Calculated properties

Task: estimate the r2SCAN+U result for CaMn8O16 (Pc).
Answer: stabilisation energy of the lowest-energy order found (collinear or non-collinear) with respect to the candidate's own magnetic order 5.7 meV per magnetic atom, frozen-geometry noncollinear (NCL) energy gain 0.0 meV per magnetic atom, noncollinear (NCL) energy gain ΔE vs. the lowest collinear (CL) state 0.0 meV per magnetic atom, energy gain of noncoplanar order over the lowest coplanar or collinear state 0.0 meV per magnetic atom, ΔE = E(FM) − E(lowest order, noncollinear included) 7 meV per magnetic atom and magnetization allowing for noncollinear spins 0.00 T

Task: estimate the r2SCAN result for Mg3Ru2In5 (I4132).
Answer: atomic volume 23.6 Å3/atom

Q: What does r2SCAN give for Sr2Co2N3 (Pmmm) (remark: the magnetic order is undecided)?
A: The magnetization M is 0.00 μB per atom.

Task: estimate the r2SCANh result for Li2SnS3 (C2/c).
Answer: reaction energy for hydrolysis to H2S -0.02 eV per H₂O

Q: What does r2SCAN give for the (01-15) face of Co5AlSi2 (R-3m)?
A: The surface energy σ is 2.27 J/m².

Q: What does r2SCAN give for h-YMnO3 (P63cm) (remark: the magnetic order is undecided)?
A: The magnetization M is 0.27 μB per atom.
In experiments on YMnO3 (hexagonal, P63cm), the saturation moment per atom is 0.04 μB (in a saturating field, average per Mn over oxygen-deficient strained film on Al2O3 with coexisting ferromagnetic and antiferromagnetic regions, SQUID magnetometry).

Task: estimate the r2SCAN+rVV10 result for Cu2NiN2F4 (P2/m).
Answer: shear modulus 17 GPa and Young's modulus 45 GPa

Q: What does r2SCAN give for SrInRuO5 (P212121)?
A: The atomic volume is 12.7 Å3/atom.

Task: estimate the r2SCAN result for Nb2Mn3Ga (P63/mmc).
Answer: density ρ 7.90 g/cm^3, E_hull (compound itself excluded from the hull) 12 meV/atom, cohesive energy 4.42 eV per atom and density of states at the Fermi energy 0.57 per eV per atom

Q: What does r2SCAN give for the (0001) face of AlSiTe3 (P-31m)?
A: The surface energy σ is 0.03 J/m².

Q: What does r2SCAN+U give for Cu9Mg8Fe3Sb4O27 (P321)?
A: The magnetization allowing for noncollinear spins is 0.00 T and the net magnetisation per magnetic atom with non-collinear spins allowed is 0.00 μ_B.

Q: What does r2SCAN give for Ti3Mn3Sn2 (Pn-3m)?
A: The computed bandgap is 0.00 eV.

Task: estimate the r2SCAN result for Mn2GaSi (P4mm).
Answer: largest local moment 3.71 μ_B, μ0M 0.00 T, absolute value of the spin polarization at EF 0.00 % and energy gain of the FM state over the most stable alternative spin configuration -15 meV per magnetic atom

Q: What does r2SCAN+rVV10 give for Si3O4N2H2 (I-42m) (remark: without LO-TO splitting)?
A: The top zone-centre optical mode is 3519 cm-1.

Task: estimate the r2SCAN result for Eu2Y2Se5 (P21/c) (remark: the magnetic order is undecided).
Answer: magnetization M 1.56 μB per atom

Task: estimate the r2SCAN result for Ta8Fe16Zn3Ge5 (P4/mmm).
Answer: magnetization M 0.00 μB per atom

Q: What does r2SCAN give for CaMnSiO5 (C2/c)?
A: The density ρ is 3.90 g/cm^3, the E_hull (compound itself excluded from the hull) is 2 meV/atom and the cohesive energy is 5.83 eV per atom.

Q: What does r2SCAN give for CuGa2Si2N5 (P21)?
A: The density ρ is 5.27 g/cm^3, the E_hull (compound itself excluded from the hull) is 82 meV/atom and the cohesive energy is 5.06 eV per atom.

Task: estimate the derived from G₀W₀@HSE06 result for TlCd5O(OH)6F5 (P1).
Answer: ΔEg (G₀W₀ − HSE06) 1.20 eV

Q: What does r2SCAN+rVV10 give for Ta2SbO7 (P1)?
A: The density ρ is 8.13 g/cm^3, the E_hull (compound itself excluded from the hull) is 10 meV/atom and the cohesive energy is 6.59 eV per atom.

Q: What does r2SCAN+rVV10 give for CsRb2AuPb3Sn (Pmn21)?
A: The computed lowest direct bandgap is 0.97 eV.

Q: What does r2SCAN+DMFT at 600 K with a fixed double counting give for TiCr3Al2 (P-3m1) (double counting: fixed, bands: r2scan, kelvin: 600)?
A: The magnetic-ion PDOS normalized to the total DOS at the poorer DMFT gap edge (0 when the gap is absent or determined by a wide band) is 0.00 %.

Task: estimate the r2SCAN+U+rVV10 result for Cs3FeI5 (I4/mcm).
Answer: incompressibility 12 GPa

Task: estimate the r2SCAN+rVV10 result for Sb2Se3 (C2/m).
Answer: shear modulus 18 GPa and Young's modulus 45 GPa